| Compound | Space group | Functional | Remark | Electron effective mass m* [m_e] |
|---|---|---|---|---|
| Tl₂SeI₄ | I4/mmm, tetragonal | DFT (PBEsol) | - | 0.39 |
| BaSrTi2O6 | P4mm | r2SCAN+rVV10 | - | 0.63 |
| Ba₂HgPSb | P2₁/m, monoclinic | DFT (r2SCAN) | doubtful | 0.50 |
| Rb2NaIrBr6 | P-3m1 | vdW-DF | - | 1.06 |